Q: What does PBEsol+D3 give for Au3Cu5 in Cmmm (at a pressure of 12 GPa)?
A: The density of states within about 0.2 eV of the Fermi energy is 0.260 states/eV per atom.

Q: What does vdW-DF-cx give for Sn2Pb3Si3 in Cmm2 (biaxially strained by +1% in the (001) plane, cell otherwise fixed)?
A: The density of states within about 0.2 eV of the Fermi energy is 0.175 states/eV per atom, the strain energy is 1.787 meV/atom and the mean in-plane stress (negative in compression) is 0.903 GPa.

Task: estimate the r²SCAN result for CaAg4P2 in R-3m.
Answer: density of states within about 0.2 eV of the Fermi energy 0.078 states/eV per atom

Task: estimate the TM result for Cs2AuPbF6 in Fm-3m.
Answer: density of states within about 0.2 eV of the Fermi energy 0.175 states/eV per atom

Task: estimate the r²SCAN result for PtAgCu2 in Fm-3m.
Answer: density of states within about 0.2 eV of the Fermi energy 0.278 states/eV per atom and average electron speed at the Fermi level 8.563 10⁵ m/s

Task: estimate the rVV10 result for MnS2 in R-3m (+2.4% biaxial strain in the (0001) plane).
Answer: density of states within about 0.2 eV of the Fermi energy 0.233 states/eV per atom, average electron speed at the Fermi level 1.936 10⁵ m/s, spin polarization near the Fermi level -56.72 %, max. atomic spin moment m_s 2.916 Bohr magnetons, strain energy 7.820 meV/atom and mean in-plane stress (negative in compression) 2.735 GPa
Experiment gives unstrained MnS2 (Pa-3) an ordered moment of 5 μB (for Mn, 4.2 K).

Q: What does rev-vdW-DF2 give for Sc2GaP in Cmcm?
A: The density of states within about 0.2 eV of the Fermi energy is 0.539 states/eV per atom.

Task: estimate the PBEsol result for LaAu2Ge2 in I4/mmm.
Answer: density of states within about 0.2 eV of the Fermi energy 0.287 states/eV per atom

Task: estimate the r²SCAN result for Cu3Ni in P63/mmc (on the lattice of Cu3Al).
Answer: density of states within about 0.2 eV of the Fermi energy 0.494 states/eV per atom

Task: estimate the HSE06 result for Y3Au2 in Cmmm.
Answer: density of states within about 0.2 eV of the Fermi energy 0.728 states/eV per atom

Task: estimate the r²SCAN result for SrPt2B2C in I4/mmm.
Answer: density of states within about 0.2 eV of the Fermi energy 0.134 states/eV per atom, direction-averaged ω_p 3.706 eV, ω_p (basal plane) 3.530 eV, c-axis unscreened plasma energy 4.034 eV, direction-averaged ρλ 27.22 10⁻¹⁶ Ω m² and resistivity–mean free path product in the basal plane 29.95 10⁻¹⁶ Ω m²

Task: estimate the r²SCAN+rVV10 result for HfZrZn in P63/mmc.
Answer: density of states within about 0.2 eV of the Fermi energy 1.186 states/eV per atom